Computed values

hybrid DFT (HSE06) predicts that ruthenium ad-atom on a single freestanding sheet of 2H-phase WSe2 (remark: the same atoms are lower as another defect; such sites, shapes and spins missed their lab check) has a Ru atom height h relative to the outer atomic plane of the sheet at charge 0 of 1.24 Å, an atomic charge of Ru by Bader partitioning, total charge 0 of 0.15 e, a total magnetic moment (spin only) in charge state -1 of 1 μ_B, a nearest-neighbor distance of the Ru atom (to Se) in the -1 charge state of 2.30 Å, a Ru atom height h relative to the outer atomic plane of the sheet at charge -1 of 1.15 Å and an atomic charge of Ru by Bader partitioning, total charge -1 of -0.03 e.

hybrid DFT (HSE06) predicts that ruthenium ad-atom on a single freestanding sheet of 2H-phase MoTe2 (remark: the same atoms are lower as another defect; such sites, shapes and spins missed their lab check) has a Ru atom height h relative to the outer atomic plane of the sheet at charge 0 of 1.20 Å, an atomic charge of Ru by Bader partitioning, total charge 0 of -0.11 e, a total magnetic moment (spin only) in charge state -1 of 1 μ_B, a nearest-neighbor distance of the Ru atom (to Te) in the -1 charge state of 2.46 Å, a Ru atom height h relative to the outer atomic plane of the sheet at charge -1 of 1.15 Å and an atomic charge of Ru by Bader partitioning, total charge -1 of -0.28 e.

hybrid DFT (HSE06) predicts that ruthenium ad-atom on a single freestanding sheet of 2H-phase MoS2 (remark: such sites, shapes and spins missed their lab check) has a Ru atom height h relative to the outer atomic plane of the sheet at charge 0 of 1.22 Å, an atomic charge of Ru by Bader partitioning, total charge 0 of 0.37 e, a total magnetic moment (spin only) in charge state -1 of 1 μ_B, a nearest-neighbor distance of the Ru atom (to S) in the -1 charge state of 2.17 Å, a Ru atom height h relative to the outer atomic plane of the sheet at charge -1 of 1.13 Å and an atomic charge of Ru by Bader partitioning, total charge -1 of 0.24 e.